1. Ag$_{7}$Cu$_{3}$ (010) surface (Amm2), film 6.0 angstroms in thickness: PET-OMAD-S (machine-learned potential) surface energy 1.26 J/m2